Calculated properties

r2SCAN+rVV10 run on β-ZrF4(100) carrying one extra ZrF4 formula unit, reaction ZrI* + F* + SiI4(g) → ZrI2* + SiFI3(g) at the added Zr atom (originally bonded to 6 F), 1.54 nm² cell (remark: not checked against measurements) finished: reaction energy of the ligand's uptake = -0.21 eV
LAK on r2SCAN geometries run on amorphous In-Ga-Zn oxide (In:Ga:Zn = 2:1:3), O atom (bonded to 1 Ga and 3 Zn at 1.87 to 2.13 Å), defect-free, quenched sample 5 (remark: such values missed their lab check; a learned potential made the glass) finished: quadrupole coupling C_Q of ¹⁷O = -3.00 MHz
optB88-vdW on rev-vdW-DF2 geometries run on adsorbate-free Pt(111) surface, ordered monolayer of the alcohol C8H18O (R-OH → RO* + ½ H2, R = octyl), 5 molecules per nm², 1 per cell (remark: not checked against measurements; noisy by about 0.05 eV) finished: work function of the uncoated surface = 5.99 eV
r2SCAN run on cubic diamond (C), pair made of substitutional aluminum and substitutional germanium, in its lowest form at each charge (remark: the pair may not be bound) finished: lowest principal value of the elastic dipole (positive if it expands the crystal) (charge -1, Fermi level at the valence band top) = 51.4 eV, middle principal value of the elastic dipole (positive if it expands the crystal) (charge -1, Fermi level at the valence band top) = 63.7 eV, highest principal value of the elastic dipole (positive if it expands the crystal) (charge -1, Fermi level at the valence band top) = 63.7 eV
r2SCAN-D4/SMD//B3LYP-D4 run on In–P bond oxidation in InCl2(H2O)-PH2 (InP cluster model) by aqueous Br2, 3 further explicit waters, etchant at 1 mol/L, multistep oxidation (remark: this method missed its lab check; rough, as its top isn't a saddle; the metal has fewer neighbors than in many solids, so may react far more easily than its film; the metal may hold too few waters; ωB97M-V's barriers on metals are below measured ones) finished: Gibbs energy barrier at 25 °C (largest rise from the reactants or any minimum reached first) = 21.3 kJ/mol, log10 of the Eyring rate per bond in s⁻¹ (25 °C, 1 mol/L of etchant) = 9.1
DD-PBE0 on HSE06 geometries run on zircon-type ZrSiO4, lanthanum-for-zirconium substitution, charge 0, spin 1/2, about C1 symmetry, nucleus: Zr with 8 O at 2.05 to 2.31 Å, 2.11 Å from the atom with the most spin (remark: the defect's images may have set the spin's place) finished: quadrupole coupling eQVzz/h of ⁹¹Zr = -25.5 MHz, net spin on the atom (in its Voronoi cell) = -0.014 electrons
optB86b-vdW on r2SCAN geometries run on AlSc [Pm-3m], neutral scandium vacancy (remark: not checked against measurements) finished: formation energy (against bulk Sc) = 1.15 eV
r2SCAN+rVV10//rev-vdW-DF2 run on Ni(tmeda) adsorbed on Si-terminated NiSi2(111) precovered with 15.6 Ni per nm², 1.15 nm² cell, tmeda: tetramethylethylenediamine (remark: the same calculation in rev-vdW-DF2 missed its lab check on clean surfaces) finished: formation energy (against Ni(s), CH4(g), NH3(g) and H2(g)) = 4.68 eV, change in adsorption energy from the clean surface (positive if weaker) = 0.30 eV
transition-state theory on HSE06-D3(BJ)//r2SCAN+rVV10 with a CCSD(T) cluster correction run on (0001) face of beta-Si3N4 carrying 6.0 OH and 6.0 NH groups per square nanometer, etch step (*N)2(*NH)SiF + HF(g) → (*N)(*NH)SiF2 + *NH (HF breaking the Si-N back bond (to *N), with a neighbouring group of the surface as the proton's relay), 1.50 nm² cell (remark: r2SCAN+rVV10 missed its lab check on barriers; a higher saddle may lie on the way; a lower path may exist; the surface is metastable, as it has a lower form) finished: log10 of the rate of crossing the barrier in s⁻¹ (from the gas at 1 Torr, per free site, 25 °C) = -28.7, log10 of the rate of crossing the barrier in s⁻¹ (from the gas at 1 Torr, per free site, 250 °C) = -15.2, log10 of the rate of crossing the barrier in s⁻¹ (from the gas at 1 Torr, per free site, 600 °C) = -8.0, log10 of the rate constant of crossing the barrier in s⁻¹ (from the adsorbed state, 25 °C) = -26.7, log10 of the rate constant of crossing the barrier in s⁻¹ (from the adsorbed state, 250 °C) = -9.8, log10 of the rate constant of crossing the barrier in s⁻¹ (from the adsorbed state, 600 °C) = -0.8
r2SCAN run on B replacing Si at the (211) twin in C11b-structured MoSi2, substituting for Si 2.5 Å from the boundary plane, one solute atom per 0.85 nm² (remark: not checked against measurements) finished: segregation energy from a substitutional site in bulk MoSi2 (negative if bound) = 0.01 eV
r2SCAN run on wurtzite GaN, pair made of a scandium-for-gallium substitution and a nitrogen self-interstitial, net spin 1 μB at charge 0 and 0 μB at charge -1 finished: mass-weighted displacement ΔQ between the charge states (0/-1) = 3.52 amu^½ Å, largest displacement of an atom between the charge states (0/-1) = 0.57 Å
HSE06 on r2SCAN+rVV10 geometries run on rock-salt MgO co-substituted with 1 Sc at Mg sites and 1 N at O sites in 16 formula units, lowest arrangement found, stress-free, space group I4mm (remark: not checked against measurements) finished: theoretical band gap = 5.66 eV
CCSD(T)//ωB97X-D3(BJ) run on the gas-phase ion-pair formation e⁻ + ZnMe(OAc) → ZnMe⁺ + OAc⁻ + e⁻ (remark: not checked against measurements) finished: thermochemical threshold energy at 0 K = 8.79 eV
rev-vdW-DF2 run on the reaction Mo(C6H6)2* → Mo(cyclo[CCHCHCHCHCH])(C6H6)* + H* on Si-terminated Mo5Si3(110) finished: C-H distance in the transition state (breaking bond) = 1.62 Å, magnitude of the transition state's imaginary frequency (rigid slab) = 951 cm-1, net Bader charge on the adsorbate in the transition state = -0.20 e, zero-point correction to the forward barrier = -0.20 eV
HSE06 ΔSCF on r2SCAN+rVV10 geometries run on clean In2O3(111) (bixbyite, space group Ia-3), F atom (bonded to 3 In of the surface) of reacted ClF3 (split into ClF2 (on In and O) and F (on In)), coverage 0.56 per nm² (remark: not checked against measurements; other products may be lower) finished: core-level F 1s binding-energy shift (relative to F bonded to Cl in gaseous ClF3, a mean over 3 such atoms) = -3.56 eV
PBEsol (partly with r2SCAN force constants) + T-matrix and Boltzmann transport run on zinc-blende GaAs [F-43m], tantalum-for-gallium substitution, charge +2, no free-carrier scattering, 1e20 defects/cm³ (remark: the same calculation in r2SCAN missed its lab check on dopants that give free carriers; the defect's scattering is probably a little low; from a small supercell, whose images affect the defect strongly) finished: mean phonon-defect scattering rate (0.5 THz) = 0.14 ns⁻¹, mean phonon-defect scattering rate (1 THz) = 3.8 ns⁻¹, mean phonon-defect scattering rate (1.5 THz) = 72 ns⁻¹, mean phonon-defect scattering rate (2 THz) = 93 ns⁻¹, mean phonon-defect scattering rate (3 THz) = 55 ns⁻¹, mean phonon-defect scattering rate (4 THz) = 100 ns⁻¹
RPBE on r2SCAN+rVV10 geometries run on TiN/o-HfO2/TiN stack in short circuit ((001)-oriented Pca2_1 film, Ti-terminated (111) electrodes), 8 cation planes thick, rock-salt TiN strained to fit the film, abrupt single-domain model, polarization counted from cubic fluorite, with 1/2 O removed and 1/2 N added for each outermost cation at its top interface, at the bottom electrode (remark: the same calculation in r2SCAN+rVV10 missed its lab check; a band edge is near the Fermi level in r2SCAN+rVV10, so carriers may spill into the film; electrons in the film probably pin an interface's barrier; includes any change in the interface's bonding) finished: change in the electron barrier on polarization switching (pointing away from the electrode minus toward it) = -0.24 eV
DD-PBE0 on HSE06 geometries run on diamond cubic Si [Fd-3m], pair made of substitutional platinum and substitutional zinc, charge -1, spin 1/2, about Cs symmetry, nucleus: Si with 4 Si at 2.35 to 2.36 Å, 5.9 Å from the atom with the most spin, mean of 2 alike (remark: sensitive to the k-mesh) finished: net spin on the atom (in its Voronoi cell) = 0.027 electrons
r2SCAN run on NiSi [Pnma], As-As pair (As on Si's site), MnP type structure, 96-site supercell (remark: not checked against measurements; only an order of magnitude, with no vibrational entropy) finished: log10 of the equilibrium pairing constant (the pairs' concentration over the product of the lone atoms', all per host atom, in dilute solution at 100 °C) = 1.0, log10 of the equilibrium pairing constant (the pairs' concentration over the product of the lone atoms', all per host atom, in dilute solution at 400 °C) = 0.9
r2SCAN run on amorphous InGaZnO4, O atom (bonded to 1 Ga and 2 Zn; to 2 Ga and 2 Zn without the defect; 2.00 Å from the defect) at an O vacancy with one H 2.3 Å away (charge +1; as H on metal; the missing O was bonded to 1 In, 1 Ga and 2 Zn; the metals nearest to the vacant site are Ga at 2.0 Å, Zn at 2.2 Å, Zn at 2.4 Å, In at 3.0 Å and Ga at 3.1 Å) (remark: such values missed their lab check; a learned potential made the glass) finished: quadrupole coupling C_Q of ¹⁷O = 5.24 MHz, field-gradient asymmetry η = 0.89
HSE06 ΔSCF on r2SCAN geometries run on amorphous In-Ga-Zn oxide (In:Ga:Zn = 1:2:1), nearest metal to an H on metal at an O vacancy holding two H (charge +2) (remark: not checked against measurements; a learned potential made the glass; without the cell's charged background, about 0.2 eV higher per unit of positive charge; some sites include a lasting rearrangement of the glass) finished: core-level Ga 2p binding-energy shift (relative to its element's mean in the defect-free film, mean over 4 sites where that is Ga) = 0.03 eV, core-level Ga 2p binding-energy shift (relative to its element's mean in the defect-free film, lowest of 4 sites where that is Ga) = -0.23 eV, core-level Ga 2p binding-energy shift (relative to its element's mean in the defect-free film, highest of 4 sites where that is Ga) = 0.16 eV
HSE06 run on GaAlSb2 [P-4m2], Ir on Ga's site, an ordered alloy finished: distance from the Ir atom to its nearest neighbour, Sb (charge +1) = 2.55 Å, displacement of the Ir atom from the lattice site (charge +1) = 0.05 Å, distance from the Ir atom to its nearest neighbour, Sb (charge 0) = 2.54 Å, displacement of the Ir atom from the lattice site (charge 0) = 0.24 Å, distance from the Ir atom to its nearest neighbour, Sb (charge -1) = 2.54 Å, displacement of the Ir atom from the lattice site (charge -1) = 0.18 Å
r2SCAN run on amorphous InGaO_x (In/Ga = 3/1), O atom (bonded to 4 In; 3.75 Å from the defect) at an O vacancy (charge +2; the missing O was bonded to 3 In; nearest metals In at 2.2 Å, In at 2.3 Å, In at 2.4 Å, Ga at 3.6 Å and Ga at 3.8 Å) (remark: such values missed their lab check; a learned potential made the glass; includes a lasting rearrangement of the glass) finished: quadrupole coupling C_Q of ¹⁷O = 2.62 MHz, field-gradient asymmetry η = 0.83
PBEsol (partly with r2SCAN force constants) + T-matrix and Boltzmann transport run on MgO [Fm-3m], Bi on Mg's site, charge +3, no free-carrier scattering, 1e20 defects/cm³ (remark: the same calculation in r2SCAN missed its lab check on dopants that give free carriers) finished: mean phonon-defect scattering rate from the mass change alone (2 THz) = 18 ns⁻¹, mean phonon-defect scattering rate from the mass change alone (3 THz) = 720 ns⁻¹, mean phonon-defect scattering rate from the mass change alone (4 THz) = 130 ns⁻¹, mean phonon-defect scattering rate from the mass change alone (6 THz) = 42 ns⁻¹, mean phonon-defect scattering rate from the mass change alone (8 THz) = 25 ns⁻¹, mean phonon-defect scattering rate from the mass change alone (12 THz) = 20 ns⁻¹